Simulation summary

When an isolated neutral Cl–Au atom pair (pair energy minus the sum of the isolated-atom energies, lowest state found) is calculated with scalar-relativistic MP2 (remark: not checked against measurements), the interaction energy ΔE$_{int}$ at 1.1 Å is 85.54 eV, the interaction energy ΔE$_{int}$ at 1.2 Å is 53.36 eV, the interaction energy ΔE$_{int}$ at 1.3 Å is 32.89 eV, the interaction energy ΔE$_{int}$ at 1.4 Å is 19.61 eV, the interaction energy ΔE$_{int}$ at 1.5 Å is 10.94 eV and the interaction energy ΔE$_{int}$ at 1.6 Å is 5.306 eV. When an isolated neutral F–Kr atom pair (pair energy minus the sum of the isolated-atom energies, lowest state found) is calculated with scalar-relativistic Hartree-Fock (remark: not checked against measurements), the interaction energy ΔE$_{int}$ at 1.6 Å is 4.998 eV, the interaction energy ΔE$_{int}$ at 1.8 Å is 2.739 eV, the interaction energy ΔE$_{int}$ at 2 Å is 1.492 eV, the interaction energy ΔE$_{int}$ at 2.2 Å is 0.776 eV and the interaction energy ΔE$_{int}$ at 2.4 Å is 0.390 eV. When an isolated pair of neutral Zr and Au atoms (lowest electronic state found, relative to the separate atoms) is calculated with scalar-relativistic LDA (remark: not checked against measurements), the interaction energy ΔE$_{int}$ at 0.35 Å is 10601.4 eV, the interaction energy ΔE$_{int}$ at 0.4 Å is 7292.4 eV, the interaction energy ΔE$_{int}$ at 0.45 Å is 5100.2 eV, the interaction energy ΔE$_{int}$ at 0.5 Å is 3617.8 eV, the interaction energy ΔE$_{int}$ at 0.6 Å is 1958.9 eV and the interaction energy ΔE$_{int}$ at 0.7 Å is 1138.1 eV. We ran scalar-relativistic LDA on an isolated neutral Ar–Kr atom pair (pair energy minus the sum of the isolated-atom energies, lowest state found) (remark: the same calculation in r2SCAN missed its lab check on noble gases' repulsion below 80 eV) and found that its interaction energy ΔE$_{int}$ at 0.5 Å is 1238.0 eV, its interaction energy ΔE$_{int}$ at 0.6 Å is 703.9 eV, its interaction energy ΔE$_{int}$ at 0.7 Å is 439.6 eV, its interaction energy ΔE$_{int}$ at 0.8 Å is 290.5 eV, its interaction energy ΔE$_{int}$ at 0.9 Å is 196.4 eV and its interaction energy ΔE$_{int}$ at 1 Å is 133.5 eV. We ran scalar-relativistic ωB97M-V on an isolated neutral C–W atom pair (pair energy minus the sum of the isolated-atom energies, lowest state found) (remark: not checked against measurements) and found that its interaction energy ΔE$_{int}$ at 0.5 Å is 674.5 eV, its interaction energy ΔE$_{int}$ at 0.6 Å is 374.6 eV and its interaction energy ΔE$_{int}$ at 0.7 Å is 213.7 eV. We ran scalar-relativistic ωB97M-V on an isolated pair of neutral Fe and Te atoms (lowest electronic state found, relative to the separate atoms) (remark: not checked against measurements) and found that its interaction energy ΔE$_{int}$ at 0.3 Å is 8463.0 eV, its interaction energy ΔE$_{int}$ at 0.35 Å is 5719.4 eV, its interaction energy ΔE$_{int}$ at 0.4 Å is 4002.1 eV, its interaction energy ΔE$_{int}$ at 0.45 Å is 2889.1 eV, its interaction energy ΔE$_{int}$ at 0.5 Å is 2082.6 eV and its interaction energy ΔE$_{int}$ at 0.6 Å is 1113.5 eV. When an isolated neutral Ru–Os atom pair (pair energy minus the sum of the isolated-atom energies, lowest state found) is calculated with scalar-relativistic MP2 (remark: not checked against measurements; lacks spin-orbit coupling, which matters here), the interaction energy ΔE$_{int}$ at 1.1 Å is 139.4 eV, the interaction energy ΔE$_{int}$ at 1.2 Å is 82.13 eV, the interaction energy ΔE$_{int}$ at 1.3 Å is 46.65 eV and the interaction energy ΔE$_{int}$ at 1.4 Å is 24.77 eV. We ran scalar-relativistic CCSD(T) on an isolated neutral As–Ba atom pair (pair energy minus the sum of the isolated-atom energies, lowest state found) (remark: not checked against measurements; less sure, as one determinant describes the pair poorly) and found that its interaction energy ΔE$_{int}$ at 1.6 Å is 21.71 eV. When an isolated pair of neutral Cs atoms (lowest electronic state found, relative to the separate atoms) is calculated with scalar-relativistic CCSD(T) (remark: not checked against measurements), the interaction energy ΔE$_{int}$ at 0.9 Å is 550.4 eV, the interaction energy ΔE$_{int}$ at 1 Å is 370.6 eV, the interaction energy ΔE$_{int}$ at 1.1 Å is 258.6 eV, the interaction energy ΔE$_{int}$ at 1.2 Å is 185.8 eV, the interaction energy ΔE$_{int}$ at 1.3 Å is 136.2 eV and the interaction energy ΔE$_{int}$ at 1.4 Å is 101.1 eV. We ran scalar-relativistic MP2 on an isolated pair of neutral Zr and Cs atoms (lowest electronic state found, relative to the separate atoms) (remark: not checked against measurements) and found that its interaction energy ΔE$_{int}$ at 3 Å is -0.061 eV. When an isolated neutral Cu–In atom pair (pair energy minus the sum of the isolated-atom energies, lowest state found) is calculated with scalar-relativistic PBE0 (remark: not checked against measurements), the interaction energy ΔE$_{int}$ at 0.3 Å is 8847.7 eV, the interaction energy ΔE$_{int}$ at 0.35 Å is 5938.2 eV, the interaction energy ΔE$_{int}$ at 0.4 Å is 4140.0 eV, the interaction energy ΔE$_{int}$ at 0.45 Å is 2986.6 eV, the interaction energy ΔE$_{int}$ at 0.5 Å is 2136.1 eV and the interaction energy ΔE$_{int}$ at 0.6 Å is 1129.6 eV. When an isolated pair of neutral Be and Cs atoms (lowest electronic state found, relative to the separate atoms) is calculated with scalar-relativistic r²SCAN (remark: not checked against measurements), the interaction energy ΔE$_{int}$ at 0.125 Å is 9999.4 eV, the interaction energy ΔE$_{int}$ at 0.15 Å is 7306.3 eV, the interaction energy ΔE$_{int}$ at 0.2 Å is 4292.3 eV, the interaction energy ΔE$_{int}$ at 0.25 Å is 2694.0 eV, the interaction energy ΔE$_{int}$ at 0.3 Å is 1783.2 eV and the interaction energy ΔE$_{int}$ at 0.35 Å is 1243.0 eV.